First-principles data

| compound | symmetry | system | functional | BEEF-vdW hydrogen adsorption energy E_ads [eV] |
|---|---|---|---|---|
| Ti2CN | P4/nmm | (110) surface, slab: large | BEEF-vdW, on RPBE's structures | 0.08 |